crystal  symmetry  system  theory  remark  result
silicon (Si)  -  pair made of Te on a lattice site and an interstitial F atom, charge 0, spin 1/2, about C3v symmetry, nucleus: Si with 4 Si at 2.35 to 2.36 Å, 3.68 Å from the atom with the most spin, mean of 6 alike  HSE  the cell is far too small for this state; sensitive to the k-mesh  net spin on the atom (in its Voronoi cell) 0.012 electrons; net s spin on the atom (in its PAW sphere) 0.001 electrons; net p spin on the atom (in its PAW sphere) 0.001 electrons; net d spin on the atom (in its PAW sphere) 0.001 electrons
4H-SiC  P63mc  C on Si's site next to F on C's site, 4H polytype, charge +2, spin 1/2, on the hexagonal site of Si and the quasi-cubic site of C, about Cs symmetry, nucleus: Si with 4 C at 1.87 to 1.92 Å, 2.69 Å from the atom with the most spin, mean of 2 alike  DD-PBE0 on HSE06 geometries  -  net spin on the atom (in its Voronoi cell) 0.038 electrons
monoclinic hafnium oxide  -  pair made of Hf-site Sc and Hf-site Y, charge -1, spin 1/2, about C1 symmetry, nucleus: Hf with 7 O at 2.03 to 2.22 Å, 2.22 Å from the atom with the most spin  DD-PBE0 on HSE06 geometries  this charge is never the stable one  net spin on the atom (in its Voronoi cell) -0.011 electrons
monoclinic zirconia  P2$_1$/c, no. 14  pair made of O-site Cl and Zr-site Nb, charge -1, spin 1/2, on the O site with 3 Zr at a mean 2.09 Å, about C1 symmetry, nucleus: Zr with 7 O at 2.11 to 2.31 Å, 3.02 Å from the atom with the most spin  PBEsol on HSE06 geometries  -  net spin on the atom (in its Voronoi cell) -0.004 electrons